First-principles data

crystal & symmetry & system & functional & remark & result \\
\hline
solution reaction HBr + Sn(OH)₂(CH₃)(OSn(OH)₂(CH₃)) → SnBr(OH)₂(CH₃) + Sn(OH)₃(CH₃) (solvent: water) & - & undissociated molecules at 1 mol/L in pure water, no explicit solvent & LC-ωPBE-D3(BJ)/SMD//B3LYP-D4 & checked against only a few measurements & Gibbs free energy of reaction at 25 °C -84.1 kJ mol⁻¹ \\
one Fe atom on free-standing pristine hexagonal bilayer SiO2 & - & at the transition state for passing through & r2SCAN+rVV10 & - & ΔE_def(sheet) 0.17 eV \\
low-density a-InGaZnO₄ (ρ = 5.53 g/cm³) & - & Ga atom (bonded to 4 O; 2.33 Å from the defect) at an O vacancy (charge +2; the missing O was bonded to 1 Ga and 2 Zn; nearest metals Zn at 2.3 Å, Ga at 2.3 Å, Ga at 3.0 Å, Zn at 3.2 Å and Ga at 3.8 Å) & HSE06 on r2SCAN geometries & such values missed their lab check; a learned potential made the glass; includes a lasting rearrangement of the glass & C_Q(⁷¹Ga) 30.6 MHz \\
beta-silicon nitride & P6₃/m, no. 176 & N vacancy defect (Vac(N)), in its lowest form at each charge & HSE06 hybrid DFT & the supercell may bias an open shell's anisotropy; it may have changed its form; not checked against measurements & ε(+1/0) − E_VBM for the lowest-energy orientation under [100] uniaxial stress at +1% strain 2.743 eV \\
amorphous SiO₂ film surface with an areal OH density of 4.1/nm² & - & reaction O-H* + Ru(EtCp)(dmpd) → O-Ru(EtCp)* + Hdmpd (Ru(EtCp)(dmpd) = (2,4-dimethylpentadienyl)(ethylcyclopentadienyl)ruthenium), 1.45 nm² cell, gas at 10 Pa & transition-state theory on HSE06-D3(BJ)//r2SCAN+rVV10 & not checked against measurements; one patch of a glass that a learned potential made; the slab has a lower form & E_a,des of the gaseous product at 250 °C (Arrhenius) 1.54 eV; log10 of the rate coefficient for desorption of the gaseous product in s⁻¹ at 250 °C 4.8 \\
ferroelectric orthorhombic hafnium dioxide & - & N-for-O substitution (N(O)), charge +2, spin 1/2, on the O site with 3 Hf at a mean 2.10 Å, about C1 symmetry, nucleus: O with 4 Hf at 2.13 to 2.28 Å, 2.49 Å from the atom with the most spin & r2SCAN on HSE06 geometries & the electron may be partly the host's own; in a test radical the isotropic part was over 25% off the all-electron value & isotropic part of the ¹⁷O hyperfine tensor -6.22 MHz; ¹⁷O anisotropic HFCC A_aniso (A∥ = A_iso + 2A_aniso) -2.99 MHz \\
interstitial H in amorphous In-Zn-O with an In/Zn atomic ratio of 1/3 & - & 153-atom sample no. 1, Fermi level at the conduction band minimum, against ½H2 & r2SCAN meta-GGA & a learned potential made the glass; not checked against measurements; the trap may ionise in a larger cell; includes a lasting rearrangement of the glass & formation energy of a hydroxyl with two nearby trapped electrons at the most stable site in charge state -1 0.13 eV \\
surface reaction of acac ligands with adsorbed H₂O to adsorbed Hacac and OH on Ru(101̄5) & - & Hacac: acetylacetone (enol), acac: acetylacetonate & harmonic transition-state theory on rev-vdW-DF2 & this method missed its lab check on barriers & lg(k_f/s⁻¹) at 200 °C, site-normalised, unit coverages 7.2; lg(k_f/s⁻¹) at 300 °C, site-normalised, unit coverages 7.9; lg(k_f/s⁻¹) at 400 °C, site-normalised, unit coverages 8.4; log10 of the reverse reaction rate per site in s⁻¹ at unit coverages and 300 °C 7.3 \\
a 6-atom Bi cluster on bare α-Al2O3(0001) & - & lowest flat-lying form & r2SCAN+rVV10 & the flat form isn't level & shortest intracluster Bi–Bi distance 2.85 Å; distance to the nearest surface O atom 2.38 Å; Q_Bader of the cluster 0.15 e; cluster net spin magnetic moment from Hirshfeld analysis 0.0 μB; cluster–substrate binding energy excluding the relaxation of the detached cluster (positive = bound) 3.71 eV \\
lone gallium (Ga) atom on free-standing monolayer h-BN with a six-atom vacancy (one ring) singly H-terminated at each of 6 rim atoms & - & - & RPBE on r2SCAN+rVV10 geometries & not checked against measurements & barrier to cross the sheet from its landing position 0.80 eV; permeation barrier across the sheet, referenced to the lowest-energy site 0.98 eV \\
free-standing ZrO₂ slab (parent phase: polar orthorhombic Pca21, orientation: (101), cation layers: 12) & - & polar axis c, 1×2 cell, with 1 × (O²⁻ added on the positive face and O²⁻ taken off on the negative face) per 74 Å² cell & r2SCAN+rVV10 & not checked against measurements & mean nearest-neighbor cation–anion distance in cation layer 1 from the polarization's positive face 2.049 Å; mean nearest-neighbor cation–anion distance in cation layer 2 from the polarization's positive face 2.142 Å; mean nearest-neighbor cation–anion distance in cation layer 3 from the polarization's positive face 2.150 Å; mean nearest-neighbor cation–anion distance in cation layer 4 from the polarization's positive face 2.149 Å; mean nearest-neighbor cation–anion distance in cation layer 5 from the polarization's positive face 2.150 Å; mean nearest-neighbor cation–anion distance in cation layer 6 from the polarization's positive face 2.149 Å \\
an isolated pair of neutral Zn and Hf atoms & - & lowest electronic state found, relative to the separate atoms & scalar-relativistic LDA & not checked against measurements; lacks spin-orbit coupling, which matters here & interaction potential at an internuclear distance of 1.6 Å 11.03 eV; interaction potential at an internuclear distance of 1.8 Å 4.467 eV; interaction potential at an internuclear distance of 2 Å 1.328 eV; interaction potential at an internuclear distance of 2.2 Å -0.110 eV; interaction potential at an internuclear distance of 2.4 Å -0.692 eV; interaction potential at an internuclear distance of 2.6 Å -0.849 eV \\
CoAl & Pm-3m & free-standing 2.99 nm thick (110) film, 15 atomic layers, 300 K, current along [1-10] & r2SCAN on rescaled PBEsol geometries & not checked against measurements & width-normalised ballistic conductance for a chemical potential shift of -0.2 eV 13.7 G₀/nm; width-normalised ballistic conductance for a chemical potential shift of -0.1 eV 13.7 G₀/nm; width-normalised ballistic conductance for a chemical potential shift of +0.1 eV 14.2 G₀/nm; width-normalised ballistic conductance for a chemical potential shift of +0.2 eV 17.8 G₀/nm \\
Cl in place of one N atom in the top plane of the N-terminated ε-TaN(10-11) surface & - & Cl relaxes off the site & r2SCAN+rVV10 on rescaled rev-vdW-DF2 geometries & the same calculation in rev-vdW-DF2 missed its lab check on pure metals; metastable, as the impurity lies lower away from the site & substitution energy (Cl taken from gaseous HCl minus ½ H2, N returned to gaseous NH3 minus 3/2 H2) -0.09 eV; E_seg (vs. equivalent site 4.8 Å deep, negative when this site is preferred) -5.98 eV \\
gas-phase dissociation GaH2(NMe3) → GaH2 + NMe3 & - & - & CCSD(T)//ωB97X-D3(BJ) & not checked against measurements & BDE at 0 K 1.01 eV \\
amorphous TiO₂ film surface with an areal OH density of 4.1/nm² & - & reaction O-H* + Ru(tmm)(CO)3 → O-Ru(CO)3(tmm·H)* (Ru(tmm)(CO)3 = tricarbonyl(trimethylenemethane)ruthenium) at a full inhibitor layer of 3-hexyne (bound by hexyne + H* → C6H11*; 2.7 per nm²), 1.46 nm² cell, gas at 10 Pa & transition-state theory on HSE06-D3(BJ)//r2SCAN+rVV10 & not checked against measurements; one patch of a glass that a learned potential made; with estimated vibrations & activation energy of the reaction from the adsorbed state, from the local Arrhenius slope at 250 °C 2.20 eV; log10(k/s⁻¹) from the adsorbed state at 250 °C -8.4; log10 of the backward rate constant (s⁻¹) at 250 °C 3.4; log10(forward TOF / s⁻¹) at 250 °C, without the back reaction -18.0 \\